crystal & space group & system & method & remark & principal ²⁹Si hyperfine value (smallest in size) [MHz] & principal ²⁹Si hyperfine value (middle in size) [MHz] & principal ²⁹Si hyperfine value (largest in size) [MHz] \\
\hline
Si (elemental silicon) & - & substitutional gold dopant neighboring a substitutional bismuth dopant, charge -1, spin 1/2, about C1 symmetry, nucleus: Si with 4 Si at 2.36 to 2.37 Å, 5.93 Å from the atom with the most spin & HSE06 & the isotropic part lacks core polarization & -14.3 & -15.6 & -26.1 \\
3C-carborundum & No. 216 & boron at the carbon position neighboring boron at the silicon position, 3C polytype, charge -1, spin 1/2, about C3v symmetry, nucleus: Si with 4 C at 1.89 to 1.90 Å, 4.66 Å from the atom with the most spin, mean of 3 alike & HSE06 & the isotropic part lacks core polarization & -22.5 & -23.0 & -33.9 \\